Task: estimate the DFT-PBEsol result for α-GeTe (space group R3m) (+2% biaxial strain in the (0001) plane).
Answer: frequency of the lowest Γ-point optical mode (negative values denote imaginary frequencies) 38.82 cm^-1